{"compound": "AgGaTe2", "space_group": "P-4m2", "method": "PBEsol", "bulk elastic modulus [GPa]": 50, "measured": "AgGaTe2 (chalcopyrite, I-42d): bulk modulus 35.7 GPa"}
{"compound": "Lu3InO6", "space_group": "R-3", "method": "SevenNet-0 (machine-learned potential)", "ΔH_f [eV per atom]": -3.2}
{"compound": "HfTiSnS6", "space_group": "R-3", "method": "B1WC", "calculated E_gap [eV]": 1.2}
{"compound": "MnFe4Co4Ni", "space_group": "P4mm", "system": "under uniaxial strain of +3% in the [110] direction", "method": "r2SCAN", "calculated E_gap [eV]": 0.0}
{"compound": "Co6GaAl5", "space_group": "Cmmm", "system": "+0.5% biaxial strain in the (001) plane", "method": "HISS", "DOS within ~0.4 eV of E_F [states/eV per atom]": 0.240}
{"compound": "CaPd2Sn2", "space_group": "I4/mmm", "method": "PET-OMat-S (machine-learned potential)", "ΔH_f [eV per atom]": -0.6}
{"compound": "La2InGa", "space_group": "P4/mmm", "method": "r2SCAN", "ΔH_f [eV per atom]": -0.6}
{"compound": "Cu2B2S2TeSe", "space_group": "C2", "method": "rev-vdW-DF2", "ΔH_f [eV per atom]": -0.2}
{"compound": "Mo5Al2C3", "space_group": "R-3m", "method": "PET-OMat-S (machine-learned potential)", "ΔH_f [eV per atom]": -0.1}
{"compound": "Fe2PtMn2Ni2", "space_group": "C2/m", "method": "PBEsol", "mean bond length between the Mn site and its 12 nearest neighbours [Å]": 2.574}
{"compound": "VSi2C3", "space_group": "P3m1", "system": "at 6 GPa", "method": "LAK", "DOS within ~0.4 eV of E_F [states/eV per atom]": 0.208}
{"compound": "Zr3AlN", "space_group": "Cmcm", "system": "+1.5% uniaxial strain along [001]", "method": "PBEsol", "volume [A^3/atom]": 17}